Computed values

Calculations on an O atom (bonded to 1 Ga and 2 Zn; 2.73 Å from the defect) at an O vacancy holding two H (charge 0; as two H on metals; the missing O was bonded to 1 Ga and 2 Zn; nearest metals Zn at 1.7 Å, Ga at 2.2 Å, Zn at 2.6 Å, Zn at 3.3 Å and Ga at 3.7 Å) in a-InGaZnO4 (low density, 5.53 g/cc) with HSE06 on r²SCAN geometries (remark: such values missed their lab check; a learned potential made the glass; includes a lasting rearrangement of the glass) yield a ¹⁷O quadrupole coupling constant (C_Q) of 4.81 MHz.